Computed values

## Ir [Fm-3m], large monolayer island on the (100) surface, unreconstructed, Wulff shape at 0 K from the step along [010] and the step along [011]
r2SCAN+rVV10 on rescaled PBEsol geometries results
remark: this method missed its lab check; not converged with the slab's thickness or the k-mesh
ratio of the island's greatest width to its least: 1.41
share of the island's perimeter (taken by the step along [010]): 0.0 %
share of the island's perimeter (taken by the step along [011]): 100 %